HfTiZr₂Se₂Te₆ (space group P1, triclinic) was studied in HSE06+D3(BJ), where its calculated Eg equals 0.0 eV.
Within HSE06, a thin film exposing the (110) face of ordered In₀.₅Ga₀.₅Bi (thickness ≈ 13 Å, indices referred to the ordered cell, Sb substituted for the outermost Bi) is found to have a calculated Eg of 0.0 eV.